DFT results

Crystal	System	Method	Result
the first transition state in the aqueous cleavage of the Si-N bond of SiF3-NHSiH3 (a cluster model of silicon nitride) by H3PO4	2 further explicit waters, etchant at 1 mol/L, associative path; at this point: Si-O forms	ωB97M-V/SMD//B3LYP-D4	WBI(Si–N_leaving) 0.86; charge of the central Si in Knizia's intrinsic atomic orbital scheme 2.05 e; partial charge on the leaving nitrogen from intrinsic atomic orbital analysis -1.21 e; bond order (Wiberg) of the nascent Si–O bond 0.10
the fifth intermediate in the aqueous cleavage of the Si-N bond of Si(NHSiH3)(NH2)2-NHSiH3 (a cluster model of silicon nitride) by two HF	3 further explicit waters, etchant at 1 mol/L, its parts already together, associative path; at this point: adduct	ωB97M-V/SMD//B3LYP-D4	WBI(Si–N_leaving) 0.42; charge of the central Si in Knizia's intrinsic atomic orbital scheme 1.79 e; partial charge on the leaving nitrogen from intrinsic atomic orbital analysis -0.91 e